r2SCAN+rVV10 gives the reaction O-SiH(NMe2)2* + NH3 → O-SiH(NH2)(NMe2)* + HNMe2 (co-reactant's ligand exchange; following O-H* + SiH(NMe2)3 → O-SiH(NMe2)2* + HNMe2; the grafted Si is bonded to one O of the surface) on α-cristobalite SiO2(101) with 4.9 Q3 silanols (single Si-OH) per nm² (cell cross-section 1.63 nm² parallel to the surface) (remark: not checked against measurements) an adsorption energy before reaction (negative if bound) of -0.70 eV, a reaction energy (from the separated reactants to the separated products) of 0.26 eV, a reaction energy (from the separated reactants to the separated products, at the best site found) of -0.11 eV, a reaction energy (from the separated reactants to the adsorbed products, before desorption) of -0.52 eV and a desorption energy of the gaseous product of 0.78 eV.
HSE06-D3(BJ)//r2SCAN+rVV10 gives the reaction SiH3Cl(g) → SiH3* + Cl* (dissociative adsorption) at two neighbouring rebonded atoms at a step's foot (bare Si and bare Si) on otherwise H-covered Si(001)-2×1 with rebonded SB steps (4.73 nm² cell) (remark: not checked against measurements) an adsorption energy before reaction (negative if bound) of -0.42 eV and a reaction energy (from the separated reactants to the product) of -2.72 eV.